{"compound": "chalcopyrite CdGeAs2", "space_group": "I-42d", "system": "(110) surface", "method": "r2SCAN meta-GGA", "ionisation energy [eV]": 5.2}
{"compound": "Y36Ir12CO12", "space_group": "Pmm2", "system": "no spin", "method": "r2SCAN meta-GGA", "V/N [A^3/atom]": 20}
{"compound": "MgGeTeO₆", "space_group": "P3̄1c", "system": "(0001) surface plane", "method": "r2SCAN+rVV10", "γ_surf [J/m^2]": 1.1}
{"compound": "cubic SrZrO3", "space_group": "Pm-3m", "system": "(210) surface", "method": "r2SCAN+rVV10", "γ_surf [J/m^2]": 1.5}
{"compound": "yttrium orthovanadate (YVO₄)", "space_group": "Cmcm", "method": "r2SCAN meta-GGA", "magnetic moment [Bohr magnetons per atom]": 0.0}
{"compound": "calcium zirconium fluoride (Ca₅Zr₃F₂₂)", "space_group": "P2₁2₁2", "system": "O in an interstitial position", "method": "the study of a defect (r2SCAN, against HSE06's band edges)", "defect formation energy at mid-gap under the most favorable growth conditions [eV]": 3.57, "ΔE_f of the interstitial (E_F at mid-gap, μ of the pure element) [eV]": 2.47}
{"compound": "Sr-Pd-Al compound SrPd₄Al₈", "space_group": "I4/mmm", "method": "r2SCAN+rVV10", "density ρ [g cm⁻³]": 5.68, "energy relative to competing phases [meV atom⁻¹]": 26, "atomization energy per atom [eV/atom]": 4.49, "D(E_F) [per eV per atom]": 0.25}
{"compound": "beryllium polonide (BePo)", "space_group": "R3m", "system": "ISPIN = 1", "method": "r2SCAN meta-GGA", "density ρ [g cm⁻³]": 7.14, "atomization energy per atom [eV/atom]": 3.08, "observed": "BePo (sphalerite, F-43m): density = 7.3 g/cm³"}
{"compound": "Dy-Au-Zn compound Dy₂AuZn₁₆", "space_group": "R3m", "system": "(011̄2) surface plane", "method": "r2SCAN meta-GGA", "γ_surf [J/m^2]": 1.3}
{"compound": "cobalt tin fluoride (CoSnF₆)", "space_group": "R3̄", "method": "r2SCAN+U", "maximum local moment m_max [μ_B]": 2.66, "magnetization [T]": 0.00, "energy gain of the FM state over the most stable alternative spin configuration [meV per magnetic atom]": -1}
{"compound": "V3Si2O8", "space_group": "P21/c", "method": "r2SCAN+rVV10", "rigidity modulus [GPa]": 70, "elastic modulus (E) [GPa]": 180}
{"compound": "Mg2Sn2AsP3", "space_group": "C2", "method": "r2SCAN+rVV10", "rigidity modulus [GPa]": 28, "elastic modulus (E) [GPa]": 73}